bare (0001)-oriented cobalt surface, ordered monolayer of the carboxylic acid C3H6O2 (R-COOH → RCOO* + ½ H2, R = ethyl), 5.44 molecules per nm², 2 per cell by optB88-vdW on rev-vdW-DF2 geometries (remark: not checked against measurements; uncertain by about 0.2 μB) => change in the ferromagnetic slab's spin moment on coating -0.1 μB per molecule